Calculated properties

reduced-density amorphous InGaZnO4 (ρ = 5.24 g cm⁻³), O atom (bonded to 2 In and 2 Zn at 1.99 to 2.25 Å), sample 5, generated by quenching, no defect introduced
functional: r²SCAN with semicore states
remark: such values missed their lab check; a learned potential made the glass
NQCC C_Q for ¹⁷O: -1.90 MHz